Simulation summary

a learned potential (on structures that it relaxed and DFT didn't) run on KLaMgWO6 (Pc), ion: O, by: vacancy, directions: 1 finished: migration barrier for O by vacancies along the easiest path, by a learned potential = 1.17 eV
r²SCAN+rVV10 run on cinnabar (mercuric sulfide) (#154) finished: formation energy = -0.24 eV/atom; vs lab value: formation enthalpy -58.16 kJ/mol (298 K, red form)
band alignment in G0W0 (on r²SCAN's bands) run on rhombohedral PtSb2(PO4)2(P2O7)2 (#148), (0001) surface finished: ionisation energy by G0W0 = 12.02 eV, electron affinity by G0W0 at the most stable face = 8.17 eV
r²SCAN+rVV10 run on Ba2Sr3Sb3 (P63/mcm) (remark: the magnetic order is undecided) finished: net magnetic moment = 0.11 μB/atom
r²SCAN+rVV10 run on rhombohedral Sr6P3N (#148), (11-23) surface finished: surface energy = 0.73 J/m2
HSE06 with spin-orbit coupling where it matters, at 300 K run on hexagonal CaMgSbBr (#186) finished: density-of-states mass of the holes in HSE06 = 0.64 mₑ
r²SCAN+rVV10 run on In2Te5(I) (Cc) finished: barrier to sliding = 5.37 meV/Å², barrier to sliding, at the harder gap if there are two = 5.37 meV/Å²
HSE06, as a correction to r²SCAN run on orthorhombic yttrium hafnate (#40), (110) surface, against: InP finished: ionisation energy by HSE06 = 7.39 eV, electron affinity by HSE06 = 1.85 eV